[r²SCAN] SrTiPt2Zn (I-4m2): real relative permittivity (n² − k²) at 633 nm = 1.7, ε2 at 633 nm = 17
[r²SCAN+rVV10] CuPtTe₄ (P2/m, No. 10): real relative permittivity (n² − k²) at 633 nm = -1.6, ε2 at 633 nm = 18
[r²SCAN] LaMg₂Zn₄ (I4/mmm, No. 139): real relative permittivity (n² − k²) at 633 nm = -19, ε2 at 633 nm = 34
[r²SCAN] Y₃RhPt₂InSn₂ (Amm2, No. 38): real relative permittivity (n² − k²) at 633 nm = 10, ε2 at 633 nm = 17
[r²SCAN] Ca₅Ga₂Ge₅ (C2/m, No. 12): real relative permittivity (n² − k²) at 633 nm = 6.2, ε2 at 633 nm = 21
[r²SCAN] La₄RhAgAu₂ (R3̄m, No. 166): real relative permittivity (n² − k²) at 633 nm = 1.4, ε2 at 633 nm = 19
[r²SCAN+rVV10] ordered LaSb₀.₅P₀.₅ (R3̄m, No. 166): real relative permittivity (n² − k²) at 633 nm = 7.1, ε2 at 633 nm = 7.9
[r²SCAN] NiRh₅Zn₆ (Immm, No. 71): real relative permittivity (n² − k²) at 633 nm = -0.72, ε2 at 633 nm = 17
[r²SCAN] Ag₄Zn₃Al (I4/mmm, No. 139): real relative permittivity (n² − k²) at 633 nm = -15, ε2 at 633 nm = 16
[r²SCAN] Sc₄PdAl₁₂ (Im3̄m, No. 229): real relative permittivity (n² − k²) at 633 nm = -2.5, ε2 at 633 nm = 29
[r²SCAN] CaY (R3̄m, No. 166): real relative permittivity (n² − k²) at 633 nm = -8.2, ε2 at 633 nm = 14
[r²SCAN] khatyrkite (CuAl₂): real relative permittivity (n² − k²) at 633 nm = -6.8, ε2 at 633 nm = 30
[r²SCAN] La₃RuPt₂ (P4/mmm, No. 123): real relative permittivity (n² − k²) at 633 nm = 3.5, ε2 at 633 nm = 23
[r²SCAN] CaLa₂Ga₃ (P4/mmm, No. 123): real relative permittivity (n² − k²) at 633 nm = -7.6, ε2 at 633 nm = 31
[r²SCAN] NiRuGa₂ (Fm3̄m, No. 225): real relative permittivity (n² − k²) at 633 nm = 1.4, ε2 at 633 nm = 18
[r²SCAN] La3Mg2Pt3 (P63/mcm): real relative permittivity (n² − k²) at 633 nm = -6.5, ε2 at 633 nm = 13
[r²SCAN] Ti₂CuH₂ (I4/mmm, No. 139): real relative permittivity (n² − k²) at 633 nm = -1.0, ε2 at 633 nm = 16
[r²SCAN] Mg₁₄BiSb (P6̄m2, No. 187): real relative permittivity (n² − k²) at 633 nm = -30, ε2 at 633 nm = 27
[r²SCAN+rVV10] K9O2Br3F (P-3m1): real relative permittivity (n² − k²) at 633 nm = 1.3, ε2 at 633 nm = 0.08
[r²SCAN] Zr₂ZnAl₂ (C2/m, No. 12): real relative permittivity (n² − k²) at 633 nm = 0.88, ε2 at 633 nm = 17
[r²SCAN] MnNi₉Ge₂ (P4/mmm, No. 123): real relative permittivity (n² − k²) at 633 nm = -10, ε2 at 633 nm = 27
[r²SCAN] Pd7InTe2 (I4/mmm): real relative permittivity (n² − k²) at 633 nm = -11, ε2 at 633 nm = 18
[r²SCAN] VMoGaC (P3̄m1, No. 164): real relative permittivity (n² − k²) at 633 nm = 5.0, ε2 at 633 nm = 19
[r²SCAN] ordered ZnGa₂.₂₅Al₂.₇₅ (Cmmm, No. 65): real relative permittivity (n² − k²) at 633 nm = -46, ε2 at 633 nm = 29
[r²SCAN] Mg₂Ir (Cmcm, No. 63): real relative permittivity (n² − k²) at 633 nm = -1.7, ε2 at 633 nm = 19
[r²SCAN] Mg₂ZrCu₉ (R3̄m, No. 166): real relative permittivity (n² − k²) at 633 nm = -14, ε2 at 633 nm = 14
[r²SCAN] BaMgZnIn2 (I-4m2): real relative permittivity (n² − k²) at 633 nm = -0.13, ε2 at 633 nm = 22
[r²SCAN] Ti₅VZn₂ (I4/mmm, No. 139): real relative permittivity (n² − k²) at 633 nm = 1.7, ε2 at 633 nm = 20
[r²SCAN] EuHgSn (P6₃mc, No. 186): real relative permittivity (n² − k²) at 633 nm = 19, ε2 at 633 nm = 39
[r²SCAN] Ca2Pd3Si5 (Ibam): real relative permittivity (n² − k²) at 633 nm = -4.4, ε2 at 633 nm = 14
[r²SCAN] LaNiSb2 (I4/mmm): real relative permittivity (n² − k²) at 633 nm = 0.32, ε2 at 633 nm = 12
[r²SCAN] Ho₂In (P6₃/mmc, No. 194): real relative permittivity (n² − k²) at 633 nm = -1.2, ε2 at 633 nm = 15